Compound & System & Theory & Result \\
\hline
gas-phase TaH(CH$_{3}$)$_{3}$Cl + AlH$_{3}$ ligand-exchange product complex before dissociation into TaH$_{2}$(CH$_{3}$)$_{3}$ and AlH$_{2}$Cl & singlet & ωB97X-D3(BJ) & Al–Cl distance (bond formed in the reaction) 2.14 Å; MBO(Al–Cl) for the bond formed during the reaction 1.08 \\
reactant complex of the gas-phase ligand exchange Ni(tmeda)Cl2 + Al(CH3)3 → Ni(tmeda)(CH3)Cl + Al(CH3)2Cl & triplet; tmeda: tetramethylethylenediamine & ωB97X-V & Al–Cl distance (bond formed in the reaction) 2.45 Å; MBO(Al–Cl) for the bond formed during the reaction 0.40 \\
gas-phase CoCl$_{2}$ + Al(C$_{2}$H$_{5}$)$_{3}$ ligand-exchange product complex before dissociation into Co(C$_{2}$H$_{5}$)Cl and Al(C$_{2}$H$_{5}$)$_{2}$Cl & quartet & ωB97X-D3(BJ) & Al–Cl distance (bond formed in the reaction) 2.30 Å; MBO(Al–Cl) for the bond formed during the reaction 0.60 \\
intermediate complex in the ligand exchange IrCl(CO)3 + AlI3 → IrI(CO)3 + AlClI2 in the gas phase & singlet state, off-pathway, with both old and new bonds present & ωB97X-D3(BJ) & Al–Cl distance (bond formed in the reaction) 2.25 Å; MBO(Al–Cl) for the bond formed during the reaction 0.74 \\
gas-phase formation of Al(CH$_{3}$S)(CH$_{3}$)$_{2}$ and HCl from Al(CH$_{3}$)$_{2}$Cl and CH$_{3}$SH by protonolysis & - & ωB97X-D3(BJ) & length of the reacting Al–Cl bond in the first reactant 2.11 Å; Al-Cl Mayer BO (reacting bond, reactant 1) 1.14; atomic charge of Al in the first reactant from Hirshfeld population analysis 0.58 e; r(H-S) for the reacting bond of reactant 2 1.34 Å; Mayer bond order (MBO) of the reactive H–S bond in the second reactant 0.98 \\
TS for the homogeneous vapor-phase exchange of ligands that converts GeCl(CH$_{3}$)$_{3}$ and Al(CH$_{3}$)$_{3}$ into Ge(CH$_{3}$)$_{4}$ and Al(CH$_{3}$)$_{2}$Cl & singlet path & ωB97X-D3(BJ) & interatomic distance R(Al-Cl) of the incipient bond 2.27 Å; Mayer bond order of the forming Al-Cl bond 0.66 \\